Simulation summary

With PBEsol, we obtain for the Nb adatom on Si-terminated C40 NbSi2(10-11) (top atoms shifted to the lowest form found in the cut's own cell) (remark: not checked against measurements; its lowest form is Nb on Si's site plus Si adatom; this form of the face wouldn't be stable in equilibrium) a 300 °C effective formation energy referred to the bulk crystal at stoichiometry of 1.05 eV.
With r²SCAN, we obtain for C at the Rh(111)/TiN(111) coincidence interface with N-terminated TiN (most stable site, one solute atom per 1.00 nm², matched at 16:13 surface cells, rotated by 13.9°, TiN strained by -0.4% and -0.4%) (remark: an idealized interface, with no sites tried inside the TiN) a shortest C-Rh distance from the solute of 1.97 Å, a net Bader charge of the C solute of -0.57 e and an atomic volume of the C solute (Voronoi) of 8.0 Å³.
With B2GP-PLYP-D3(BJ)//ωB97X-D3(BJ), we obtain for gaseous Ni(OH)(acac) (name: (acetylacetonato)(hydroxo)nickel) (remark: not checked against measurements; the double hybrid and the other functionals disagree; spin-contaminated; an electronic state is unsure) an electron affinity at the fixed neutral geometry of -0.16 eV.
With optB88-vdW//rev-vdW-DF2, we obtain for SiClI3 adsorbed on Si-terminated HfSi(210) (axes b < c < a) (remark: the same calculation in rev-vdW-DF2 missed its lab check; an adsorbate has partly split; a pose with a barely broken bond is lower; some starts fell apart, so it may be short-lived) a chemisorption or physisorption energy (negative if bound) of -3.12 eV and a ΔE_form (ref. HCl(g), SiH₄(g), HI(g), H₂(g)) of -5.96 eV.
With r²SCAN, we obtain for an In atom (bonded to 5 O at 2.02 to 2.22 Å) in amorphous mixed oxide of indium, gallium and zinc in the atomic proportions 10:1:1 (defect-free, quenched sample 2) (remark: such values missed their lab check, which had only other elements; a learned potential made the glass) a QCC C_Q for In-115 of -200 MHz and an asymmetry η_Q of the quadrupole coupling tensor of 0.39.
Calculations on the gallium-sulfur pair (Ga_Si–S_O) in alpha-quartz SiO₂ [No. 154] (charge +1, atom: O with 1 S at 1.65 Å and 1 Si at 1.70 Å, 1.6 Å from the defect) with PBEsol ΔSCF on r2SCAN geometries (remark: such values missed their lab check) yield an O 1s binding energy shift with respect to the pristine bulk of 1.56 eV.
Calculations on interstitially incorporated Mg in amorphous LaAlO₃ (charge 0, mean over cells' lowest sites) with DD-PBE0 on r2SCAN geometries (remark: not checked against measurements; a learned potential made the glass; charge or spin leaves the guest in some cells) yield an incorporation energy relative to an isolated Mg atom of -0.40 eV.
Calculations on P on W's site in 2H-WSe2 [P63/mmc] (with the pure elements as reservoirs) with rev-vdW-DF2 with HSE06 band edges (remark: not checked against measurements) yield a defect formation enthalpy with the Fermi energy at midgap of 3.76 eV and a preferred defect charge q with the electron chemical potential at mid-gap of -1 e.
Calculations on the reaction MoCp(CO)2(NO)* → Mo(CO)2(NO)* + (Cp)* on Mo(110) precovered with 4.6 H per nm² (1.75 nm² cell) with r2SCAN+rVV10//rev-vdW-DF2 (remark: the same calculation in rev-vdW-DF2 missed its lab check on clean surfaces' barriers; DFT didn't follow the whole path) yield an E_a from the adsorbed reactant of 2.93 eV and a saddle-point energy with respect to the gaseous reactant of -3.80 eV.
Calculations on loss of the CH₃C(O)CHC(CH₂)O ligand from adsorbed Rh(CH₃C(O)CHC(CH₂)O)(CO)₂, giving Rh(CO)₂* + CH₃C(O)CHC(CH₂)O*, on Rh(211) with rev-vdW-DF2 (remark: this method puts whole depositions too far uphill) yield a ΔE of reaction with adsorbates at infinite separation of -0.23 eV.
With harmonic transition-state theory on rev-vdW-DF2, we obtain for the reaction chain-C6* → CCCCC* + C* on Co/Si-terminated CoSi(100) (chain-C6: a chain of bare carbon atoms) (remark: this method missed its lab check on barriers; the barrier may be far too high, as the path may not begin at the reactant's lowest pose) a base-10 logarithm of the forward reaction rate constant in s⁻¹ at 200 °C of -3.7, a base-10 logarithm of the forward reaction rate constant in s⁻¹ at 300 °C of -0.9 and a base-10 logarithm of the forward reaction rate constant in s⁻¹ at 400 °C of 1.0.
With rev-vdW-DF2, we obtain for solid Si2H6S (SMILES [SiH3]S[SiH3]) (molecular crystal, space group Pbcn, 8 formula units per primitive cell) a ⟨Si–S⟩ of 2.168 Å, a closest intermolecular S···Si contact of 3.43 Å, a smallest intermolecular Si–Si separation of 4.07 Å and a closest intermolecular Si···H contact of 3.12 Å.
Calculations on V_O in amorphous Ga-Zn-O (Ga:Zn = 1:1 at. ratio) (mean over sites) with HSE06 (remark: a learned potential made the glass; not checked against measurements) yield a minimum activation energy for a single vacancy jump, charge state +2 of 0.77 eV.
With PBEsol, we obtain for Fe lattice-matched in-plane to an Pt(111) substrate (remark: the same calculation in r2SCAN+rVV10 missed its lab check on wetting) a formation energy per atom of monolayer 1 relative to the unstrained bulk metal (negative = wetting) of 0.30 eV, a ΔE_f (ML 2) per atom vs. unstrained bulk metal of 0.20 eV, a ΔE_f (ML 3) per atom vs. unstrained bulk metal of 0.29 eV, a change in surface energy on adding the first monolayer, relative to the bulk metal of 0.72 J m⁻², a cohesive energy per atom of the first monolayer on the substrate, including film–substrate bonding, vs. free atoms (positive = bound) of 5.36 eV and an energy per film atom to move the first monolayer from on top of the substrate to just below its top layer of -0.92 eV.
With r²SCAN, we obtain for 3C-SiC (F-43m) with Bi on 0.926% of the C sites (4.5×10²⁰ cm⁻³) (periodic array of neutral dopants, at the undoped r2SCAN lattice, site symmetry -43m) (remark: not checked against measurements) an interatomic distance from Bi averaged over its first nearest neighbors (1NN) of 2.350 Å, a shift of Bi away from its nominal lattice site of 0.00 Å and a mean bond distance between the atom to be replaced and its first neighbours in the perfect host crystal of 1.887 Å.
Calculations on the aqueous equilibrium [Ru(HO2)2(H2O)4]⁺ ⇌ [Ru(HO2)2(OH)(H2O)3] + H⁺ (ligand, in any protonation state: peroxide) with PBE0-D3(BJ)/SMD//B3LYP-D4 with no outer waters and a literature proton hydration energy (remark: the same calculation in ωB97M-V/SMD missed its lab check; the method's mean absolute error on like measurements is 4.1 log units) yield a pKa (25 °C) of 9.4.
With PBEsol, we obtain for Y-doped polar orthorhombic Hf₀.₅Zr₀.₅O₂ (Pca2₁) with Y on 6.25% of cation sites and charge-compensating vacancies on 1.56% of O sites ((111) film at 0% biaxial strain, one quasi-random Hf15Zr15Y2O63 cell, uniform polarization reversal with oxygen crossing the cation planes, through Pbcm) (remark: the same calculation in r2SCAN+rVV10 missed its lab check; real films switch at far lower fields) a homogeneous-switching coercive field from the path's steepest slope, forward of 18.0 MV/cm and an intrinsic coercive field for backward switching, from the steepest slope of the energy path of 17.0 MV/cm.
Calculations on CF₃/NiSi(010), clean surface, Pnma setting (b shortest) (coverage 0.89 per nm², intact) with rev-vdW-DF2 (remark: may include a relaxation of the slab itself; the thin slab distorts; the surface is metastable, as it has a lower form; at best metastable, as a reacted form is lower in r2SCAN+rVV10) yield a minimum C-Si distance between adsorbate C and surface Si of 1.98 Å.
Calculations on acac loss from adsorbed AlH₂(acac), giving AlH₂* + acac*, on Ir(111) (acac: acetylacetonate) with optB88-vdW//rev-vdW-DF2 (remark: this method puts whole depositions too far uphill; a bond is so stretched that an adsorbate may be little more than its pieces) yield a ΔE of reaction with adsorbates at infinite separation of 1.56 eV.
With r²SCAN, we obtain for a Ga atom (bonded to 4 O; 3.03 Å from the defect) at an O vacancy holding one H (charge +1; as H on metal; the missing O was bonded to 4 Ga; nearest metals Ga at 1.8 Å, Ga at 2.0 Å, Ga at 2.2 Å, Ga at 2.2 Å and Ga at 3.3 Å) in amorphous In-Ga oxide (In:Ga = 1:2) (remark: not checked against measurements; a learned potential made the glass; without the cell's charged background, about 0.2 eV higher per unit of positive charge; with the core hole its sign may differ) an initial-state Ga 1s binding energy relative to the average for gallium in the defect-free film of 0.29 eV and an initial-state contribution to the Ga 1s binding energy shift, referenced to the same atom with no defect present of 0.13 eV.
Calculations on the reaction AsH3(g) → AsH2* + H* (dissociative adsorption) at the two atoms of one dimer (bare Si and bare Si) on clean silicon (001) 2×1 surface under an equibiaxial in-plane strain of +1.5% (2.44 nm² cell) with r2SCAN+rVV10 yield a d(As-Si) of the new bond, product of 2.38 Å and a d(H-Si) of the new bond, product of 1.49 Å.
Calculations on h-BN monolayer, free-standing, with a 21.8° tilt grain boundary of 5- and 7-membered rings with like-atom B-B bonds, and one Rh atom (where it lands from above, in a periodic sheet of 96 atoms) with HSE06+rVV10 on r2SCAN+rVV10 geometries (remark: the cell has a second, opposite boundary) yield a HOMO energy relative to the vacuum level on the atom's side of -5.22 eV and a lowest unoccupied level relative to vacuum on the atom side of -2.53 eV.
With ωB97M-V/C-PCM//B3LYP-D4, we obtain for Ga-O bond cleavage by HF in aqueous solution in Ga(OH)₂(H₂O)-OZn(OH)(H₂O)₂ (a cluster model for In, Ga, Zn or Sn oxides such as IGZO or ITO) (3 further explicit waters, etchant at 1 mol/L, a path on which the metal first binds the new group) (remark: this method missed its lab check; the change with temperature is unreliable; the metal has fewer neighbors than in many solids, so may react far more easily than its film; the metal may hold too few waters; ωB97M-V's barriers on metals are below measured ones; forms with a further bridge, which can be much lower, were left out) a log10(k_Eyring/s⁻¹) per bond at 80 °C with 1 mol/L etchant of 9.1.
Calculations on RuAl [No. 221] (in tension along [211], other stresses relaxed) with PBEsol yield a true stress at 1% tensile strain of 2.91 GPa, a true stress at 2.5% tensile strain of 6.92 GPa, a true stress at 5% tensile strain of 12.7 GPa, a true stress at 7.5% tensile strain of 17.4 GPa, a true stress at 10% tensile strain of 21.0 GPa and a true stress at 12.5% tensile strain of 23.7 GPa.